First-principles data

isolated slab with 4 metal-atom layers built from bulk non-polar Pbcn Hf0.5Zr0.5O2 in the (010) orientation, bare slab with cations ordered in alternating Hf and Zr planes, Miller indices for a 4.9 × 5.7 × 5.2 Å cell by r2SCAN+rVV10 (remark: not checked against measurements; the k-mesh can miss a band edge) => ionisation energy (face with the higher vacuum level) 7.27 eV, ionisation energy (face with the lower vacuum level) 7.10 eV, electron affinity (face with the higher vacuum level) 2.98 eV, electron affinity (face with the lower vacuum level) 2.81 eV, computed band gap (counting any surface states) 4.29 eV
free-standing (-111) slab of monoclinic (P21/c) HfO2 with 6 cation layers, bare, doped with 1 N for O and 1 F for O per 44 Å² cell, dopants in the outermost cation layer by one-shot HSE06 on r2SCAN+rVV10 orbitals and geometries (remark: not checked against measurements; the k-mesh can miss a band edge) => ionisation energy (face near the dopants) 7.15 eV, ionisation energy (far face) 7.60 eV, electron affinity (face near the dopants) 1.77 eV, electron affinity (far face) 2.22 eV, computed band gap (counting any surface states) 5.39 eV